Calculated properties

CeCa<sub>2</sub>LiTe<sub>4</sub> (P2/m) / r2SCAN+rVV10 / shortest Li–Te bond length 3.09 Å / shortest Ca–Te bond length 3.13 Å / shortest Ce–Te bond length 3.14 Å
BiZnInS4 (Imma) / r2SCAN / shortest Zn–S bond length 2.36 Å / shortest In–S bond length 2.64 Å / shortest Bi–S bond length 2.78 Å
NdTl<sub>3</sub>Sb<sub>2</sub>Se<sub>6</sub> (C2/m) / r2SCAN+rVV10 / shortest Sb–Se bond length 2.87 Å / shortest Nd–Se bond length 2.95 Å / shortest Tl–Se bond length 3.23 Å
RuPdAg<sub>2</sub>F<sub>8</sub> (P-1) / r2SCAN / shortest Ru–F bond length 1.89 Å / shortest Pd–F bond length 1.96 Å / shortest Ag–F bond length 2.33 Å
PuAgLiO<sub>4</sub> (Imma) / r2SCAN / shortest Pu–O bond length 1.86 Å / shortest Li–O bond length 2.02 Å / shortest Ag–O bond length 2.15 Å
Cs3Ce2YSe6 (C2/m) / r2SCAN+rVV10 / shortest Y–Se bond length 2.90 Å / shortest Ce–Se bond length 2.99 Å / shortest Cs–Se bond length 3.58 Å
NaKRb<sub>2</sub>Br<sub>4</sub> (P2/m) / r2SCAN+rVV10 / shortest Na–Br bond length 3.09 Å / shortest K–Br bond length 3.22 Å / shortest Rb–Br bond length 3.33 Å
Ni<sub>2</sub>Ti<sub>2</sub>La (I4/mmm) / r2SCAN / shortest Ti–Ni bond length 2.48 Å / shortest La–Ni bond length 3.27 Å
Zn<sub>2</sub>NaRbBr<sub>6</sub> (C2/c) / r2SCAN+rVV10 / shortest Zn–Br bond length 2.32 Å / shortest Na–Br bond length 2.83 Å / shortest Rb–Br bond length 3.41 Å
IrSe2 (P-1) / r2SCAN+rVV10 / shortest Ir–Se bond length 2.44 Å
Pd<sub>6</sub>NiFe (P4/mmm) / r2SCAN / shortest Fe–Pd bond length 2.71 Å / shortest Ni–Pd bond length 2.72 Å / NN Pd–Pd separation 2.72 Å
Y5PdS4 (C2/m) / r2SCAN / shortest Y–S bond length 2.75 Å / shortest Y–Pd bond length 2.79 Å